Simulation summary

## rutile (titanium(IV) oxide), Pt<sub>Ti</sub> defect, charge -1, spin 1/2, about D2h symmetry, nucleus: Pt with 6 O at 2.02 to 2.08 Å, part of the defect and with the most spin
DD-PBE0 on HSE06 geometries results
remark: transition-metal guests' couplings missed their lab check; much of the isotropic part may be the PAW potential's error; the orbital term is left out, and may be large
¹⁹⁵Pt isotropic hyperfine constant: -293 MHz